DFT results

DFT (r2SCAN) gives self-trapped holes (a peroxide at charge +2) in amorphous InGaZnO4 (on atoms within a few Å of an O site at the top of the valence band, originally bonded to Zn at 1.87 Å, Zn at 1.90 Å, In at 2.06 Å) (remark: a learned potential made the glass; not checked against measurements, and a related check on crystals missed; a single hole may be bound too weakly; one site in one model; a lower form of another sort isn't counted; the holes would rather be in the valence band) an effective correlation energy U of -0.34 eV.
scalar-relativistic ωB97M-V predicts that an isolated pair of neutral Lu and Tl atoms (lowest electronic state found, classical scattering by the repulsive part of the potential, by centre-of-mass energy) (remark: not checked against measurements) has a σ_m at 100 eV of 5.81 Å², a σ_m at 300 eV of 3.76 Å², a σ_m at 1000 eV of 2.22 Å² and a σ_m at 3000 eV of 1.30 Å².
DFT (r2SCAN) predicts that polar Pca2₁ orthorhombic Hf0.5Zr0.5O2 ((111) film, -2% biaxial strain, Hf16Zr16O64 SQS cell, homogeneous polarization switching with polar and spacer layers interchanged) (remark: the same calculation in r2SCAN+rVV10 missed its lab check; real films switch at far lower fields) has an E_c (intrinsic, max. path slope, forward) of 10.4 MV/cm and a homogeneous-switching coercive field from the path's steepest slope, backward of 10.4 MV/cm.
r2SCAN+rVV10 predicts that wurtzite GaN with Sc on 37.5% of the cation sites (stress-free, one quasi-random Ga30Sc18N48 cell) (remark: not checked against measurements) has a low-frequency dielectric constant for E ⊥ c, clamped cell of 10.75 and a c-axis static dielectric constant, strain-clamped of 13.47.
RPBE ΔSCF on r2SCAN+rVV10 geometries gives a surface Ni atom (bonded to 6 Al and 4 Ni, and to Ti of the adsorbate; 0.2 Å below the adsorbate-free surface's top heavy atom) beside intact adsorbed TiCl4 on bare NiAl(110) (coverage 1.08 per nm²) (remark: its lab check passed, but had no case like this) a binding energy of the Ni 2p3/2 photoemission line (zero at the Fermi level, calibrated using one measured line) of 853.43 eV and a Ni 2p3/2 binding energy shift relative to the substrate peak of 0.55 eV.
r2SCAN on r2SCAN+rVV10 geometries gives a surface O atom (bonded to Ti, and to Zn of the adsorbate; accepting an H bond from O; 0.1 Å below the adsorbate-free surface's top heavy atom) beside the adsorbed product of the step O-H* + ZnEt2 → O-ZnEt* + C2H6 on (001)-oriented anatase TiO2 after surface hydroxylation (4.7 × 10¹⁴ terminal OH groups/cm²) (surface coverage 0.78 nm⁻²) (remark: the real surface's full reconstruction is left out; the product may have lower forms) a net Bader charge of the oxygen atom in the ground state of -1.12 e and an atoms-in-molecules (AIM) charge on O with the core vacancy present and its charge counted of -0.71 e.
HSE06-D3//r2SCAN+rVV10 predicts that a chlorotrimethylsilane molecule adsorbed on the clean (10-10) face of GaN (non-dissociative adsorption, θ = 1.01 nm⁻²) (remark: not checked against measurements; at best metastable, as a reacted form is lower in r2SCAN+rVV10) has an adsorption energy E_ads (negative = exothermic) of -1.04 eV.
DFT (LDA) gives Hf0.5Zr0.5O2:Zn (3.12 cat%) in the monoclinic P21/c phase with compensating V_O on 1.56% of sites (on a (111) polar-phase template at 0% epitaxial strain, in its own energetically favored orientation, one Zr16Hf15ZnO63 quasirandom configuration) (remark: not checked against measurements; the monoclinic phase is strongly distorted) a shortest lattice parameter of the pseudocubic cell of 5.025 Å, an intermediate edge length of the pseudocubic cell of 5.130 Å and a largest pseudocubic lattice parameter of 5.324 Å.